Computed values

HSE06-D3(BJ)//r2SCAN+rVV10 with a CCSD(T) cluster correction run on amorphous SiO2 with a surface OH concentration of 4.1 × 10¹⁴ cm⁻², etch step (*O)3SiF + HCOOH(g) → (*O)2SiF(OCHO) + *OH (HCOOH breaking the Si-O back bond), Si site with initial bond lengths Si-F 1.59 Å and Si-O 1.60, 1.61, 1.63 Å, breaking the 1.63 Å bond, 1.45 nm² cell (remark: r2SCAN+rVV10 missed its lab check on barriers; one patch of a glass that a learned potential made; one site of one small amorphous model; the reference surface relaxed to a lower form; the surface is metastable, as it has a lower form) finished: activation energy from the adsorbed state = 1.36 eV, TS energy relative to isolated reactants = 0.55 eV, E_a,rev = 1.40 eV
HSE06-D3(BJ)//r2SCAN+rVV10 run on otherwise H-terminated Si(110), reaction Ge2H6(g) → GeH3* + GeH3* (dissociative adsorption) at two bonded surface atoms (bare Ge and bare Ge), 1.25 nm² surface cell (remark: r2SCAN+rVV10 missed its lab check on barriers) finished: activation energy from the adsorbed state = 0.75 eV, E_TS relative to separated reactants = 0.13 eV, effective energy barrier (largest climb from any state to any later state on the path) = 0.75 eV
rev-vdW-DF2//r2SCAN+rVV10 run on (2×1)-reconstructed Si(001) slab with the remaining surface sites capped by H atoms, reaction GeH3C4H9(g) → GeH2C4H9* + H* (dissociative adsorption) at the two atoms of one dimer (bare Si and bare Si), 2.36 nm² supercell (remark: r2SCAN+rVV10 missed its lab check on barriers) finished: activation energy from the adsorbed state = 0.28 eV, TS energy relative to isolated reactants = -0.37 eV, E_a,rev = 2.15 eV, overall E_a (max. rise from any state to a later state) = 0.28 eV
HSE06-D3(BJ)//r2SCAN+rVV10 with a CCSD(T) cluster correction run on β-Si3N4(0001) with 6.0 F and 6.0 NH per nm², etch step (*N)2(*NH)SiF + HCl(g) → (*N)2SiClF···*NH2 (HCl adding across the Si-N back bond (to *NH)), 1.50 nm² cell (remark: r2SCAN+rVV10 missed its lab check on barriers) finished: activation energy from the adsorbed state = 1.50 eV, TS energy relative to isolated reactants = 1.24 eV, E_a,rev = 0.29 eV, overall reaction barrier, taken as the greatest climb from any state to one after it = 1.50 eV